compound; space group; theory; mean density of states in a window of roughly ±0.4 eV centred on EF [states/eV per atom]
Pt2Co2Ga3Al3; Pm; r2SCAN; 0.475